Computed values

* TaAg3Te4 in Pm: r²SCAN atomic volume 29.1 Å³ per atom
* La3Si in Cmcm, (101) surface: r²SCAN specific surface energy 0.76 J/m^2
* LiPt3AlSi5 in Imm2: r²SCAN formation energy per atom -0.50 eV per atom
* CoMgGe in P4/nmm, (001)-oriented surface: RPBE RPBE-calculated carbon adsorption energy ΔE_C* 3.47 eV, CH3 adsorption energy (RPBE) 0.77 eV, C adsorption energy minus CH3 adsorption energy (RPBE) 2.70 eV
* Lu6Mg5Ge5O24 in I-42d: r²SCAN mass per unit volume 6.98 g/cm³, energy relative to competing phases 6 meV/atom, E_coh per atom 5.99 eV per atom
* Al8GaN9 in P3m1: r²SCAN atomic volume 10.5 Å³ per atom
* Al6GaAuLa8O24 in P-1, (10-1)-oriented surface: r²SCAN specific surface energy 1.07 J/m^2
* ZnGaIO6 in P312: HSE computed minimum vertical gap between the valence and conduction bands 2.09 eV, computed E_gap with SO coupling 1.66 eV
* cubic rubidium antimonide in Fm-3m: r2SCAN+rVV10 incompressibility 14 GPa
* Sr2Na3SbO6 in Fddd: r²SCAN mass per unit volume 4.64 g/cm³, energy relative to competing phases 8 meV/atom, E_coh per atom 4.41 eV per atom
* Al3MgC2N in P6_3/mmc: HSE computed band gap 2.99 eV
* Sn2Ni5Co in Amm2: r²SCAN incompressibility 175 GPa